Relaxed structures from a DFT study of an ordered monolayer of the carboxylic acid C5H10O2 (R-COOH → RCOO* + H*, R = butyl, H* on a surface anion) on bare GaN(10-10)

They can include metastable forms, forms that only their symmetry keeps from distorting, and reference structures, such as a clean host or a free molecule. Many lattices were held, and may come from another functional. Learned potentials proposed many of the starting structures, and made any amorphous part.

A slab (10 C, 24 Ga, 20 H, 24 N and 4 O atoms), relaxed in rev-vdW-DF2 with the first 24 atoms held:
82
Lattice="8.3763 4.5474 0 -2.4687 4.5474 0 0 0 36" pbc="T T F"
N 0.464 2.475 1
N 3.256 3.991 1
N 6.048 5.507 1
Ga 1.319 0.9 1.248
Ga 4.111 2.416 1.248
Ga 6.903 3.932 1.248
Ga -1.228 2.262 1.797
Ga 1.564 3.777 1.797
Ga 4.356 5.293 1.797
N -2.155 3.97 1.881
N 0.637 5.486 1.881
N 3.429 7.002 1.881
N -0.935 1.723 3.729
N 1.857 3.239 3.729
N 4.649 4.754 3.729
Ga -0.011 0.02 3.779
Ga 2.781 1.536 3.779
Ga 5.573 3.052 3.779
Ga 0.163 3.03 4.622
Ga 2.955 4.546 4.622
N -0.769 4.747 4.649
Ga 5.747 6.062 4.622
N 2.023 6.263 4.649
N 4.815 7.778 4.649
Ga 1.389 0.758 6.517
Ga 4.186 2.282 6.506
N 0.448 2.471 6.489
Ga 6.985 3.799 6.517
N 3.265 4 6.485
N 6.044 5.512 6.511
Ga 1.553 3.793 7.383
Ga 4.348 5.302 7.433
N 0.637 5.513 7.411
N 3.419 7.023 7.446
N 6.198 8.543 7.448
Ga -1.239 2.282 7.451
N 1.864 3.22 9.209
Ga 0.063 0.046 9.34
N -0.93 1.725 9.332
Ga 5.592 3.037 9.283
N 4.642 4.734 9.327
Ga 0.268 6.032 9.283
Ga 0.147 3.143 10.126
Ga 2.912 4.513 10.153
N -0.756 4.767 10.208
Ga 5.746 6.071 10.22
N 2.035 6.228 10.164
N 4.835 7.777 10.171
H 1.904 6.529 11.139
H 4.636 8.057 11.145
O 2.933 3.583 11.891
O 0.804 2.769 11.964
O 6.081 5.375 11.972
C 2.001 2.831 12.383
O 4.052 6.157 12.575
H -1.009 4.726 12.838
C 5.069 5.488 12.823
H 0.976 6.218 13.423
C 2.39 1.974 13.563
H 5.293 3.628 13.793
C -0.989 5.314 13.773
H 0.445 1.11 13.942
H -1.369 2.604 14.149
C 5.247 4.692 14.096
H 2.391 2.628 14.457
H 6.246 4.916 14.509
H 3.167 4.773 14.644
H 0.522 4.142 14.777
C -0.531 4.44 14.938
C -1.399 3.192 15.081
C 4.149 4.928 15.126
H 5.924 8.008 15.272
H 4.158 5.986 15.445
H -1.06 2.545 15.907
H -0.542 5.026 15.877
H 4.326 2.965 16.02
C 4.28 4.02 16.35
H 2.162 3.958 16.871
H 5.244 4.221 16.853
C 3.13 4.202 17.341
H 3.071 5.245 17.692
H 3.247 3.556 18.224

A slab (10 C, 24 Ga, 20 H, 24 N and 4 O atoms), relaxed in rev-vdW-DF2 with the first 24 atoms held:
82
Lattice="-8.053 1.5158 0 -0.3234 -6.0632 0 0 0 36" pbc="T T F"
N -2.652 -5.104 1
N -7.912 -2.072 1
N -5.12 -0.557 1
Ga -7.057 -3.647 1.248
Ga -4.265 -2.131 1.248
Ga -1.473 -0.616 1.248
Ga -1.551 -3.802 1.797
Ga -6.812 -0.77 1.797
Ga -4.02 0.746 1.797
N -5.271 -3.609 1.881
N -2.479 -2.093 1.881
N -7.74 0.939 1.881
N -1.259 -4.341 3.729
N -6.519 -1.309 3.729
N -3.727 0.207 3.729
Ga -0.334 -6.043 3.779
Ga -5.595 -3.012 3.779
Ga -2.803 -1.496 3.779
Ga -2.953 -4.549 4.622
N -6.677 -4.348 4.649
N -3.885 -2.832 4.649
Ga -8.214 -1.517 4.622
N -1.093 -1.316 4.649
Ga -5.422 -0.001 4.622
N -2.648 -5.097 6.485
Ga -6.984 -3.781 6.513
Ga -4.19 -2.271 6.517
N -7.915 -2.065 6.507
Ga -1.399 -0.752 6.511
N -5.131 -0.557 6.488
Ga -4.357 -5.296 7.391
Ga -1.566 -3.784 7.427
N -5.298 -3.582 7.437
N -2.481 -2.066 7.425
Ga -6.814 -0.759 7.438
N -7.749 0.96 7.447
N -3.719 0.193 9.216
Ga -0.337 -6.048 9.283
N -1.265 -4.355 9.304
Ga -5.524 -3.002 9.327
Ga -2.838 -1.544 9.301
N -6.505 -1.306 9.333
Ga -3.038 -4.474 10.118
N -6.667 -4.366 10.181
Ga -0.171 -3.031 10.193
N -3.88 -2.817 10.21
N -1.087 -1.333 10.157
Ga -5.372 0.019 10.165
H -6.838 -4.047 11.149
H -1.216 -1.094 11.155
O -3.025 -5.33 11.907
O -7.994 -2.267 11.936
O -4.794 -0.189 12.021
C -3.637 0.09 12.505
C -0.41 -3.156 13.004
O -0.764 -1.966 13.004
H -7.884 -4.399 13.504
H -3.568 -2.461 13.777
C -3.341 -0.317 13.921
H -2.248 -0.338 14.03
C -0.544 -4.009 14.248
H -1.604 -4.33 14.26
H -6.633 -3.409 14.28
H -5.038 -1.616 14.296
C -7.693 -3.719 14.351
C -3.942 -1.633 14.408
H -3.722 0.514 14.548
H -6.761 -0.273 14.921
H -0.42 -3.344 15.118
C -7.926 -4.478 15.66
H -0.604 -0.26 15.697
C -6.683 0.376 15.807
C -3.555 -1.858 15.874
H -2.454 -1.918 15.947
H -5.632 0.691 15.898
H -3.864 -4.012 15.961
H -5.283 -3.054 16.449
H -7.788 -3.794 16.519
C -4.183 -3.102 16.493
H -3.852 -0.969 16.462
H -6.929 -0.224 16.698
H -3.894 -3.219 17.549

A slab (10 C, 24 Ga, 20 H, 24 N and 4 O atoms), relaxed in rev-vdW-DF2 with the first 24 atoms held:
82
Lattice="-8.053 1.5158 0 -0.3234 -6.0632 0 0 0 36" pbc="T T F"
N -2.652 -5.104 1
N -7.912 -2.072 1
N -5.12 -0.557 1
Ga -7.057 -3.647 1.248
Ga -4.265 -2.131 1.248
Ga -1.473 -0.616 1.248
Ga -1.551 -3.802 1.797
Ga -6.812 -0.77 1.797
Ga -4.02 0.746 1.797
N -5.271 -3.609 1.881
N -2.479 -2.093 1.881
N -7.74 0.939 1.881
N -1.259 -4.341 3.729
N -6.519 -1.309 3.729
N -3.727 0.207 3.729
Ga -0.334 -6.043 3.779
Ga -5.595 -3.012 3.779
Ga -2.803 -1.496 3.779
Ga -2.953 -4.549 4.622
N -6.677 -4.348 4.649
N -3.885 -2.832 4.649
Ga -8.214 -1.517 4.622
N -1.093 -1.316 4.649
Ga -5.422 -0.001 4.622
N -2.65 -5.103 6.495
Ga -6.992 -3.779 6.511
Ga -4.195 -2.265 6.502
N -7.909 -2.057 6.508
Ga -1.39 -0.757 6.519
N -5.131 -0.555 6.485
Ga -1.554 -3.79 7.431
N -5.288 -3.583 7.429
N -2.5 -2.082 7.41
Ga -6.814 -0.738 7.446
Ga -4.038 0.756 7.401
N -7.743 0.976 7.449
N -3.761 0.191 9.242
N -1.244 -4.354 9.311
Ga -5.603 -3.009 9.259
Ga -2.748 -1.487 9.269
N -6.499 -1.303 9.327
Ga -0.046 -0.038 9.345
Ga -2.978 -4.563 10.1
N -3.872 -2.858 10.123
N -6.646 -4.345 10.191
Ga -0.213 -2.941 10.178
N -1.13 -1.311 10.199
Ga -5.425 0.003 10.282
H -6.859 -4.031 11.149
H -4.012 -2.552 11.096
O -4.281 -0.615 11.892
O -2.978 -5.098 11.972
O -7.924 -2.072 12.014
O -6.775 -0.144 12.185
C -3.172 -0.156 12.332
C -7.329 -1.142 12.707
H -2.683 -2.024 13.234
H -1.358 -0.823 13.161
C -2.431 -0.96 13.371
C -7.337 -1.293 14.215
H -3.336 -4.452 14.531
H -0.279 -3.175 14.52
H -6.63 -2.11 14.463
H -5.967 0.329 14.606
H -7.659 0.797 14.639
H -1.667 -4.954 14.777
C -2.751 -0.524 14.813
C -6.963 -0.005 14.945
H -3.824 -0.691 15.024
C -2.701 -5.136 15.123
H -2.194 -1.195 15.493
C -6.979 -0.135 16.467
C -2.824 -4.805 16.609
H -6.058 -4.447 16.844
H -2.573 -3.752 16.811
H -6.228 -0.884 16.782
H -7.958 -0.532 16.796
H -7.801 -4.12 16.895
H -3.848 -4.981 16.975
H -2.147 -5.431 17.214
C -6.706 1.201 17.158
H -6.692 1.103 18.254

A slab (5 C, 16 Ga, 10 H, 16 N and 2 O atoms), relaxed in rev-vdW-DF2 with the first 16 atoms held:
49
Lattice="5.5842 3.0316 0 -2.4687 4.5474 0 0 0 36" pbc="T T F"
N 0.464 2.475 1
N 3.256 3.991 1
Ga 1.319 0.9 1.248
Ga 4.111 2.416 1.248
Ga -1.228 2.262 1.797
Ga 1.564 3.777 1.797
N -2.155 3.97 1.881
N 0.637 5.486 1.881
N -0.935 1.723 3.729
N 1.857 3.239 3.729
Ga -0.011 0.02 3.779
Ga 2.781 1.536 3.779
Ga 0.163 3.03 4.622
Ga 2.955 4.546 4.622
N -0.769 4.747 4.649
N 2.023 6.263 4.649
Ga 1.401 0.761 6.518
Ga 4.179 2.278 6.513
N 0.475 2.484 6.495
N 3.239 3.988 6.49
Ga 1.554 3.797 7.445
Ga 4.345 5.31 7.38
N 3.408 7.019 7.418
N 0.63 5.518 7.453
N -0.926 1.707 9.213
Ga 0.053 0.03 9.289
Ga 0.264 6.029 9.341
N 1.862 3.23 9.359
Ga 0.071 3.104 10.122
Ga 2.991 4.576 10.126
N -0.789 4.751 10.216
N 2.035 6.249 10.18
H 1.889 6.535 11.159
O -0.021 2.365 11.966
O 3.621 4.195 11.96
C 4.722 4.61 12.5
H -1.545 4.266 12.99
H 1.002 4.424 13.1
H 2.043 1.953 13.152
C -0.538 1.061 13.88
C -1.643 4.881 13.903
C 2.045 1.254 14.004
C 0.886 5.014 14.022
H 1.76 5.68 14.106
H 4.228 3.433 14.202
H -0.505 1.924 14.568
H -1.645 4.187 14.765
H 1.957 1.871 14.919
H 0.922 4.31 14.871

A slab (5 C, 16 Ga, 10 H, 16 N and 2 O atoms), relaxed in rev-vdW-DF2 with the first 16 atoms held:
49
Lattice="0.3234 6.0632 0 -5.2608 3.0316 0 0 0 36" pbc="T T F"
N -4.797 5.507 1
N -2.005 7.022 1
Ga -3.942 3.932 1.248
Ga -1.15 5.448 1.248
Ga -1.228 2.262 1.797
Ga -3.697 6.809 1.797
N -2.155 3.97 1.881
N -4.624 8.518 1.881
N -0.935 1.723 3.729
N -3.404 6.27 3.729
Ga -0.011 0.02 3.779
Ga -2.48 4.567 3.779
N -3.561 3.231 4.649
N -0.769 4.747 4.649
Ga -5.098 6.062 4.622
Ga -2.306 7.578 4.622
Ga -3.868 3.798 6.512
Ga -1.072 5.309 6.516
N -4.796 5.516 6.492
N -2.014 7.022 6.495
Ga -1.242 2.29 7.393
N -2.18 4.004 7.438
Ga -3.707 6.82 7.437
N -4.624 8.539 7.429
N -0.923 1.71 9.223
Ga -2.416 4.584 9.327
Ga 0.276 6.032 9.295
N -3.407 6.264 9.354
Ga -2.605 1.554 10.118
Ga 0.075 3.101 10.147
N -3.558 3.225 10.152
N -0.767 4.763 10.231
H -3.705 3.517 11.128
O -5.144 5.134 11.919
O -2.036 1.357 11.978
C -0.818 1.358 12.385
H -1.544 4.967 12.889
H -4.794 2.913 13.177
C -0.458 0.4 13.496
C -1.23 5.455 13.83
H -2.117 5.985 14.222
H -2.276 2.913 14.288
H -0.162 1 14.378
H 0.086 3.841 14.401
C -0.77 4.396 14.831
C -1.893 3.421 15.189
H -2.742 3.952 15.65
H -0.394 4.884 15.75
H -1.556 2.649 15.899

A slab (5 C, 16 Ga, 10 H, 16 N and 2 O atoms), relaxed in rev-vdW-DF2 with the first 16 atoms held:
49
Lattice="5.5842 3.0316 0 -2.4687 4.5474 0 0 0 36" pbc="T T F"
N 0.464 2.475 1
N 3.256 3.991 1
Ga 1.319 0.9 1.248
Ga 4.111 2.416 1.248
Ga -1.228 2.262 1.797
Ga 1.564 3.777 1.797
N -2.155 3.97 1.881
N 0.637 5.486 1.881
N -0.935 1.723 3.729
N 1.857 3.239 3.729
Ga -0.011 0.02 3.779
Ga 2.781 1.536 3.779
Ga 0.163 3.03 4.622
Ga 2.955 4.546 4.622
N -0.769 4.747 4.649
N 2.023 6.263 4.649
Ga 1.397 0.769 6.513
Ga 4.183 2.271 6.518
N 0.473 2.488 6.494
N 3.241 3.985 6.493
Ga 1.556 3.798 7.445
N -2.16 3.997 7.417
Ga 4.343 5.31 7.38
N 0.614 5.509 7.454
N 4.648 4.733 9.213
Ga 5.526 3 9.288
Ga 0.388 6.095 9.341
N 1.866 3.232 9.359
Ga 0.117 3.017 10.104
Ga 2.945 4.657 10.149
N -0.767 4.73 10.164
N 2.033 6.278 10.223
H -0.923 5.001 11.145
O 0.07 2.319 11.939
O 3.625 4.298 12.006
C -0.843 1.602 12.511
H 2.141 1.831 13.098
H -1.607 4.175 13.192
H 1.009 4.244 13.376
C -0.527 1.132 13.912
C 2.072 1.239 14.025
C -1.658 4.915 14.013
H 4.218 3.538 14.248
C 0.878 4.963 14.199
H 1.772 5.606 14.209
H -0.486 2.025 14.562
H 1.981 1.975 14.846
H -1.688 4.325 14.947
H 0.862 4.392 15.145

A slab (10 C, 40 Ga, 20 H, 40 N and 4 O atoms), relaxed in rev-vdW-DF2 with the first 40 atoms held:
114
Lattice="-2.1454 10.6106 0 -8.053 1.5158 0 0 0 36" pbc="T T F"
N -2.328 0.959 1
N -7.589 3.991 1
N -4.797 5.507 1
N -2.005 7.022 1
N -7.266 10.054 1
Ga -6.734 2.416 1.248
Ga -3.942 3.932 1.248
Ga -1.15 5.448 1.248
Ga -6.411 8.479 1.248
Ga -3.619 9.995 1.248
Ga -1.228 2.262 1.797
Ga -6.489 5.293 1.797
Ga -3.697 6.809 1.797
Ga -8.957 9.841 1.797
Ga -6.165 11.357 1.797
N -4.948 2.455 1.881
N -2.155 3.97 1.881
N -7.416 7.002 1.881
N -4.624 8.518 1.881
N -9.885 11.549 1.881
N -0.935 1.723 3.729
N -6.196 4.754 3.729
N -3.404 6.27 3.729
N -8.665 9.302 3.729
N -5.873 10.818 3.729
Ga -0.011 0.02 3.779
Ga -5.272 3.052 3.779
Ga -2.48 4.567 3.779
Ga -7.74 7.599 3.779
Ga -4.948 9.115 3.779
Ga -2.63 1.514 4.622
N -6.354 1.715 4.649
N -3.561 3.231 4.649
Ga -7.89 4.546 4.622
Ga -5.098 6.062 4.622
N -8.822 6.263 4.649
Ga -2.306 7.578 4.622
N -6.03 7.778 4.649
N -3.238 9.294 4.649
Ga -7.567 10.609 4.622
N -2.329 0.962 6.486
Ga -6.651 2.277 6.521
Ga -3.877 3.802 6.511
N -7.573 3.999 6.497
N -4.819 5.508 6.495
Ga -9.116 6.819 6.524
N -2.006 7.019 6.486
Ga -6.34 8.33 6.525
Ga -3.544 9.857 6.509
N -7.265 10.061 6.514
Ga -4.017 0.779 7.409
Ga -1.23 2.287 7.385
N -2.181 3.985 7.415
Ga -3.717 6.827 7.388
N -4.632 8.553 7.429
Ga -8.975 9.838 7.412
N -9.898 11.559 7.428
N -4.953 2.491 7.459
Ga -6.504 5.322 7.463
N -7.433 7.034 7.454
N -0.912 1.714 9.219
N -3.413 6.247 9.219
Ga -8.012 1.543 9.289
Ga -5.305 3.028 9.347
Ga -2.415 4.578 9.283
Ga -4.997 9.046 9.309
N -8.676 9.267 9.329
N -5.836 10.814 9.323
N -6.192 4.748 9.378
Ga -7.711 7.542 9.413
Ga -7.633 10.725 9.961
Ga -2.577 1.55 10.13
Ga -2.362 7.556 10.123
N -3.232 9.286 10.143
N -6.357 1.705 10.204
N -3.54 3.213 10.181
Ga -7.978 4.63 10.152
Ga -5.118 6.172 10.157
N -8.854 6.271 10.216
N -6.028 7.794 10.244
H -3.402 9.55 11.124
H -3.675 3.532 11.152
O -1.96 1.155 11.958
O -8.034 3.821 11.991
O -4.35 5.681 11.966
O -2.55 7.086 12.009
C -0.85 1.54 12.51
C -3.364 6.252 12.548
H -6.131 2.245 12.613
H -1.007 4.903 12.709
H -7.699 10.399 12.751
H -2.059 9.674 13.075
H -4.212 0.806 13.333
C -7.396 11.116 13.539
C -6.188 1.712 13.575
H -6.831 5.732 13.635
H -7.006 7.495 13.56
C -8.89 6.437 13.802
C -9.784 11.92 13.839
C -0.573 0.983 13.886
C -3.142 5.957 14.015
C -7.39 6.586 14.053
H -9.32 8.533 14.143
H -1.194 3.949 14.195
H -3.584 4.971 14.235
H -1.529 0.665 14.326
H -5.859 2.418 14.361
C -1.673 6.035 14.436
H -8.194 3.302 14.505
H -7.407 10.555 14.489
H -3.755 6.7 14.563
H -9.853 11.392 14.808
H -7.162 6.654 15.131
H -1.611 5.978 15.537

A slab (10 C, 40 Ga, 20 H, 40 N and 4 O atoms), relaxed in rev-vdW-DF2 with the first 40 atoms held:
114
Lattice="-13.6372 -1.5158 0 -0.3234 -6.0632 0 0 0 36" pbc="T T F"
N -5.444 -6.62 1
N -13.497 -5.104 1
N -2.652 -5.104 1
N -10.705 -3.588 1
N -7.912 -2.072 1
Ga -12.642 -6.679 1.248
Ga -9.85 -5.163 1.248
Ga -7.057 -3.647 1.248
Ga -4.265 -2.131 1.248
Ga -1.473 -0.616 1.248
Ga -4.343 -5.317 1.797
Ga -12.396 -3.802 1.797
Ga -1.551 -3.802 1.797
Ga -9.604 -2.286 1.797
Ga -6.812 -0.77 1.797
N -10.855 -6.64 1.881
N -8.063 -5.125 1.881
N -5.271 -3.609 1.881
N -13.324 -2.093 1.881
N -2.479 -2.093 1.881
N -4.051 -5.856 3.729
N -12.104 -4.341 3.729
N -1.259 -4.341 3.729
N -9.312 -2.825 3.729
N -6.519 -1.309 3.729
Ga -11.179 -6.043 3.779
Ga -0.334 -6.043 3.779
Ga -8.387 -4.527 3.779
Ga -5.595 -3.012 3.779
Ga -2.803 -1.496 3.779
N -12.261 -7.38 4.649
Ga -5.745 -6.065 4.622
N -9.469 -5.864 4.649
Ga -2.953 -4.549 4.622
N -6.677 -4.348 4.649
Ga -11.006 -3.033 4.622
Ga -0.161 -3.033 4.622
N -3.885 -2.832 4.649
Ga -8.214 -1.517 4.622
N -1.093 -1.316 4.649
Ga -12.565 -6.817 6.524
N -5.459 -6.617 6.495
Ga -9.773 -5.297 6.514
N -13.495 -5.094 6.511
N -2.655 -5.112 6.486
Ga -6.983 -3.791 6.519
N -10.703 -3.581 6.487
Ga -4.199 -2.265 6.51
N -7.901 -2.067 6.494
Ga -1.389 -0.763 6.523
N -10.86 -6.603 7.435
Ga -4.365 -5.292 7.39
N -8.078 -5.113 7.437
Ga -12.396 -3.758 7.414
Ga -1.568 -3.803 7.405
N -5.285 -3.57 7.442
Ga -9.608 -2.257 7.394
N -13.339 -2.056 7.445
N -2.501 -2.089 7.422
Ga -6.82 -0.758 7.449
N -4.056 -5.877 9.22
N -9.294 -2.841 9.224
Ga -11.223 -6.09 9.318
Ga -8.323 -4.53 9.309
N -1.268 -4.366 9.322
N -12.069 -4.337 9.32
Ga -5.645 -3.062 9.332
Ga -2.762 -1.494 9.28
Ga -13.605 -1.523 9.399
N -6.514 -1.315 9.374
Ga -0.229 -2.893 9.947
Ga -2.999 -4.568 10.122
Ga -11.014 -2.907 10.121
N -12.256 -7.357 10.239
Ga -5.758 -5.955 10.156
N -9.461 -5.877 10.163
N -6.688 -4.343 10.239
N -3.878 -2.851 10.157
Ga -8.259 -1.533 10.161
N -1.114 -1.309 10.189
H -9.639 -5.582 11.133
H -4.041 -2.564 11.131
O -10.303 -3.425 11.919
O -4.95 -6.469 11.962
O -3.081 -5.153 11.982
O -8.455 -2.079 12.05
H -2.063 -2.367 12.306
C -3.879 -6.016 12.499
C -9.297 -2.923 12.531
H -0.232 -3.99 12.839
H -13.224 -3.833 12.762
H -8.428 -5.362 13.164
C -0.266 -2.992 13.312
C -1.685 -2.427 13.341
H -1.06 -0.355 13.432
H -7.093 -4.289 13.593
C -8.095 -4.624 13.917
C -9.056 -3.419 13.932
H -2.355 -3.114 13.89
C -3.178 -0.436 13.884
C -1.76 -1.029 13.955
H -3.93 -1.165 14.222
H -13.489 -4.618 14.33
H -10.024 -3.72 14.361
H -3.565 -5.614 14.542
H -8.626 -2.608 14.541
H -6.8 -1.067 14.498
H -1.445 -1.067 15.013
H -5.97 -5.997 15.228
C -6.982 -6.417 15.328
C -8.029 -5.306 15.284
H -9.027 -5.715 15.525
H -7.808 -4.554 16.063
H -6.698 -0.912 16.276

A slab (10 C, 40 Ga, 20 H, 40 N and 4 O atoms), relaxed in rev-vdW-DF2 with the first 40 atoms held:
114
Lattice="-2.1454 10.6106 0 -8.053 1.5158 0 0 0 36" pbc="T T F"
N -2.328 0.959 1
N -7.589 3.991 1
N -4.797 5.507 1
N -2.005 7.022 1
N -7.266 10.054 1
Ga -6.734 2.416 1.248
Ga -3.942 3.932 1.248
Ga -1.15 5.448 1.248
Ga -6.411 8.479 1.248
Ga -3.619 9.995 1.248
Ga -1.228 2.262 1.797
Ga -6.489 5.293 1.797
Ga -3.697 6.809 1.797
Ga -8.957 9.841 1.797
Ga -6.165 11.357 1.797
N -4.948 2.455 1.881
N -2.155 3.97 1.881
N -7.416 7.002 1.881
N -4.624 8.518 1.881
N -9.885 11.549 1.881
N -0.935 1.723 3.729
N -6.196 4.754 3.729
N -3.404 6.27 3.729
N -8.665 9.302 3.729
N -5.873 10.818 3.729
Ga -0.011 0.02 3.779
Ga -5.272 3.052 3.779
Ga -2.48 4.567 3.779
Ga -7.74 7.599 3.779
Ga -4.948 9.115 3.779
Ga -2.63 1.514 4.622
N -6.354 1.715 4.649
N -3.561 3.231 4.649
Ga -7.89 4.546 4.622
Ga -5.098 6.062 4.622
N -8.822 6.263 4.649
Ga -2.306 7.578 4.622
N -6.03 7.778 4.649
N -3.238 9.294 4.649
Ga -7.567 10.609 4.622
N -2.334 0.963 6.487
Ga -6.648 2.279 6.525
Ga -3.873 3.791 6.521
N -7.576 3.999 6.495
N -4.812 5.506 6.495
Ga -9.124 6.823 6.513
N -2.007 7.022 6.486
Ga -6.335 8.335 6.521
Ga -3.552 9.86 6.508
N -7.262 10.06 6.515
Ga -4.023 0.792 7.422
Ga -1.234 2.287 7.384
N -2.161 3.999 7.42
Ga -3.717 6.827 7.391
N -7.434 7.018 7.446
N -4.634 8.551 7.436
Ga -8.978 9.85 7.399
N -9.906 11.559 7.421
N -4.965 2.494 7.458
Ga -6.49 5.301 7.459
N -0.921 1.709 9.215
N -3.414 6.248 9.224
Ga -8.018 1.542 9.28
Ga -2.534 4.512 9.293
Ga -7.664 7.59 9.327
Ga -4.997 9.064 9.319
N -8.674 9.269 9.316
N -5.837 10.816 9.329
Ga -5.23 3.036 9.421
N -6.185 4.755 9.379
Ga -7.634 10.742 9.96
Ga -2.629 1.633 10.132
Ga -7.928 4.531 10.142
Ga -2.36 7.564 10.105
N -6.373 1.713 10.195
N -3.541 3.242 10.236
N -8.824 6.249 10.157
Ga -5.114 6.176 10.174
N -6.039 7.801 10.24
N -3.23 9.279 10.151
H -8.981 6.529 11.134
H -3.392 9.572 11.125
O -1.864 1.093 11.927
O -8.056 3.935 12.01
O -4.429 5.899 12.04
O -2.4 6.953 11.965
C -0.822 1.564 12.507
H -6.084 2.278 12.587
C -3.357 6.325 12.569
H -7.699 10.42 12.73
H -1.24 4.637 13.058
H -2.026 9.721 13.081
H -4.18 0.815 13.257
H -7.148 7.376 13.484
C -7.361 11.141 13.501
C -6.138 1.746 13.55
C -9.734 11.966 13.839
C -0.514 1.038 13.888
H -6.965 5.657 13.886
C -3.184 6.121 14.062
C -9.007 6.414 14.093
H -9.292 8.563 14.126
C -7.49 6.582 14.171
H -5.79 2.449 14.331
H -3.693 5.18 14.331
H -1.463 0.73 14.35
H -8.118 3.364 14.485
C -1.729 6.146 14.53
H -3.769 6.932 14.537
H -7.35 10.589 14.457
H -1.28 4.039 14.708
H -9.793 11.446 14.812
H -7.175 6.859 15.191
H -1.701 6.235 15.63

A slab (10 C, 40 Ga, 20 H, 40 N and 4 O atoms), relaxed in rev-vdW-DF2 with the first 40 atoms held:
114
Lattice="-13.6372 -1.5158 0 -0.3234 -6.0632 0 0 0 36" pbc="T T F"
N -5.444 -6.62 1
N -13.497 -5.104 1
N -2.652 -5.104 1
N -10.705 -3.588 1
N -7.912 -2.072 1
Ga -12.642 -6.679 1.248
Ga -9.85 -5.163 1.248
Ga -7.057 -3.647 1.248
Ga -4.265 -2.131 1.248
Ga -1.473 -0.616 1.248
Ga -4.343 -5.317 1.797
Ga -12.396 -3.802 1.797
Ga -1.551 -3.802 1.797
Ga -9.604 -2.286 1.797
Ga -6.812 -0.77 1.797
N -10.855 -6.64 1.881
N -8.063 -5.125 1.881
N -5.271 -3.609 1.881
N -13.324 -2.093 1.881
N -2.479 -2.093 1.881
N -4.051 -5.856 3.729
N -12.104 -4.341 3.729
N -1.259 -4.341 3.729
N -9.312 -2.825 3.729
N -6.519 -1.309 3.729
Ga -11.179 -6.043 3.779
Ga -0.334 -6.043 3.779
Ga -8.387 -4.527 3.779
Ga -5.595 -3.012 3.779
Ga -2.803 -1.496 3.779
N -12.261 -7.38 4.649
Ga -5.745 -6.065 4.622
N -9.469 -5.864 4.649
Ga -2.953 -4.549 4.622
N -6.677 -4.348 4.649
Ga -11.006 -3.033 4.622
Ga -0.161 -3.033 4.622
N -3.885 -2.832 4.649
Ga -8.214 -1.517 4.622
N -1.093 -1.316 4.649
Ga -12.565 -6.817 6.524
N -5.459 -6.617 6.496
Ga -9.772 -5.297 6.514
N -13.496 -5.094 6.51
N -2.655 -5.111 6.485
Ga -6.983 -3.791 6.519
N -10.704 -3.581 6.487
Ga -4.2 -2.265 6.51
N -7.901 -2.067 6.495
Ga -1.39 -0.763 6.522
N -10.86 -6.602 7.434
Ga -4.364 -5.292 7.389
N -8.078 -5.113 7.439
Ga -12.397 -3.758 7.412
Ga -1.569 -3.802 7.405
N -5.286 -3.57 7.443
Ga -9.609 -2.258 7.395
N -13.34 -2.056 7.444
N -2.501 -2.089 7.422
Ga -6.821 -0.758 7.449
N -4.055 -5.877 9.218
N -9.295 -2.842 9.226
Ga -11.221 -6.087 9.318
Ga -8.322 -4.529 9.313
N -1.27 -4.366 9.322
N -12.071 -4.338 9.319
Ga -5.644 -3.063 9.333
Ga -2.762 -1.495 9.28
Ga -13.606 -1.522 9.397
N -6.515 -1.317 9.374
Ga -0.229 -2.894 9.949
Ga -3 -4.569 10.126
Ga -11.018 -2.907 10.116
N -12.256 -7.356 10.23
Ga -5.756 -5.957 10.152
N -9.462 -5.874 10.165
N -6.687 -4.344 10.244
N -3.878 -2.851 10.157
Ga -8.26 -1.535 10.162
N -1.114 -1.309 10.19
H -9.627 -5.584 11.139
H -4.04 -2.562 11.131
O -4.95 -6.474 11.954
O -3.091 -5.144 11.989
O -10.357 -3.354 11.951
O -8.49 -2.034 12.055
H -2.065 -2.299 12.312
C -3.895 -6.002 12.506
C -9.416 -2.755 12.578
H -7.865 -5.022 12.774
H -0.293 -3.968 12.882
H -13.249 -3.826 12.872
C -0.327 -2.982 13.379
C -1.735 -2.39 13.361
H -1.089 -0.328 13.51
H -9.153 -5.609 13.848
C -8.143 -5.158 13.837
H -2.441 -3.074 13.866
H -6.693 -0.962 13.929
C -3.219 -0.395 13.906
C -1.81 -1.005 14.002
C -9.371 -2.926 14.077
H -7.238 -3.253 14.305
H -3.983 -1.108 14.251
H -13.599 -4.642 14.411
H -10.317 -3.389 14.395
C -7.145 -6.098 14.507
H -3.601 -5.56 14.546
C -8.179 -3.789 14.518
H -9.298 -1.923 14.53
H -6.16 -5.614 14.589
H -1.524 -1.065 15.067
H -7.47 -6.362 15.528
H -8.236 -3.912 15.614
